| Formula | Space group | Case | Functional | Least pitch of two waveguides at 2000 nm [nm] |
|---|---|---|---|---|
| Mg5SeS4 | I4/mmm | gap: own, wavelength: 2000, height: 400 | MPB, on r2SCAN with the gap of HSE06 | 2412 |